Simulation summary

gaseous YCl2(NiPr2)⁻, doublet, rearranged, anion of: dichloro(diisopropylamido)yttrium / ωB97X-D3(BJ) / shortest yttrium–chlorine distance 2.534 angstrom / r(Y-N) 2.140 angstrom
alpha-aluminum oxide (R$\bar{3}$c), W-for-Al substitution (W$_{\mathrm{Al}}$), spin state with total moment 2 μB for defect charge -1 and 1 μB for defect charge -2 / r²SCAN (remark: one charge is never the lowest (negative U); one charge would lose its carrier to a band; a lower state was found; such energies were too low in their lab check) / vertical photoionization energy for electron emission from charge state -2 2.46 eV / vertical photoluminescence energy for hole capture at charge -2 4.69 eV
H/Si(100)-(2×1) (1 ML, one H per dimer atom), surface Si atom (bonded to H and 2 Si; level with the adsorbate-free surface's top heavy atom) beside adsorbed atomic Cl, at a coverage of 0.85/nm² / PBEsol ΔSCF on r2SCAN+rVV10 geometries (remark: its lab check passed, but had no case like this; a bond of the surface opens) / Si 2p3/2 binding energy (referenced to the vacuum level of the adsorbate-free surface, calibrated to one measured line) 104.04 eV / Si 2p3/2 chemical shift referenced to the substrate's own Si 2p3/2 line 0.05 eV
NiCpN adsorbed on Al-terminated NiAl(100) / rev-vdW-DF2 (remark: this method missed its lab check) / ΔE$_{form}$ (ref. Ni(s), CH$_{4}$(g), NH$_{3}$(g), H$_{2}$(g)) 4.09 eV
Nb atom occupying an Ir site in amorphous Ir$_{45}$Ta$_{55}$, averaged over sites / PBEsol on r2SCAN geometries (remark: not checked against measurements; a learned potential made the glass; some hops differ from the host atom's; only 1 site gave a value; sites were chosen for an easy hop of the host's atom) / vacancy binding energy, E$_{b}$, with a neighbouring Ir vacancy (positive if attractive) -0.11 eV
baddeleyite-type hafnia, Mg–vacancy complex (Mg$_{\mathrm{Hf}}$–V$_{\mathrm{O}}$), O site with 3 Hf ligands, mean bond length 2.08 Å, net spin moment 0 μB when the charge is 0 and 1 μB when it is -1, metastable geometry at charge 0 / r²SCAN (remark: the host also self-traps holes; such values missed their lab check) / emission FWHM at 0 K for hole capture in charge state -1 0.51 eV
HZO (Pc), La–H complex (La$_{\mathrm{Hf}}$–H$_{\mathrm{i}}$), polar orthorhombic phase, Hf and Zr in alternate (001) planes, charge +1, spin 1/2, about C1 symmetry, nucleus: O with 2 Hf at 2.04 to 2.14 Å and 1 Zr at 2.15 Å, 4.55 Å from the atom with the most spin / HSE (remark: a lower, rearranged state exists) / l = 1 component of the spin population in the atom's PAW sphere 0.018 electrons
interstitial H in amorphous SnO2, 156-atom sample no. 2 / r²SCAN (remark: a learned potential made the glass; not checked against measurements) / E$_{mean}$ over all O sites − E$_{min}$ (lowest found), charge state +1 1.12 eV / energy standard deviation across all O sites, charge +1 0.46 eV
amorphous In-Zn-O with In:Zn = 2:1, O atom (bonded to 3 In; 2.64 Å from the defect) at an O vacancy holding two H (charge 0; as two H on metals; the missing O was bonded to 4 In; nearest metals In at 1.7 Å, In at 2.4 Å, In at 2.4 Å, In at 2.8 Å and Zn at 3.7 Å) / r²SCAN (remark: such values missed their lab check; a learned potential made the glass; includes a lasting rearrangement of the glass) / C_Q(¹⁷O) 4.32 MHz / EFG tensor asymmetry 0.72
NiF$_{2}$(110) facet, reaction Ni* + 2 F* + SiH4(g) → Ni vacancy + NiHF(g) + SiH3F(g) at a top Ni atom (originally bonded to 5 F), surface area of 1.20 nm² per cell / rev-vdW-DF2//r2SCAN+rVV10 (remark: r2SCAN+rVV10 missed its lab check on which materials etch; a structure isn't fully relaxed; its electronic state is in doubt) / net reaction energy per atom removed 4.09 eV
reaction Rh(hfac)(CO)2(g) + 17/2 H2(g) → Rh(s) + 4 CO(g) + 3 CH4(g) + 6 HF(g), hfac: hexafluoroacetylacetonate / RPBE//rev-vdW-DF2 (remark: this method missed its lab check, putting depositions too far uphill) / E$_{elec}$(products) − E$_{elec}$(reactants) -4.66 eV / reaction Gibbs energy at 200 °C with all gaseous species at partial pressures of 1 bar -7.13 eV / reaction Gibbs energy at 300 °C with all gaseous species at partial pressures of 1 bar -7.82 eV / reaction Gibbs energy at 400 °C with all gaseous species at partial pressures of 1 bar -8.49 eV
germanium-I, vacancy–H complex (V$_{\mathrm{Ge}}$–H$_{\mathrm{i}}$), at the measured lattice, charge -2, spin 1/2, about Cs symmetry, nucleus: Ge with 4 Ge at 2.45 to 2.46 Å, 4.31 Å from the atom with the most spin, mean of 2 alike / DD-PBE0 on HSE06 geometries (remark: probably depends on the cell's size; sensitive to the k-mesh; the isotropic part lacks core polarization) / ⁷³Ge Fermi contact hyperfine interaction -3.65 MHz / b(⁷³Ge) (hyperfine tensor with A∥ = a + 2b) -1.00 MHz